CaLa8Ru27Si17C in Amm2, element: Ru by r²SCAN -> difference between the highest and lowest isomer shifts of the ruthenium-99 sites 0.18 mm/s, ⁹⁹Ru quadrupole coupling 0.67 mm/s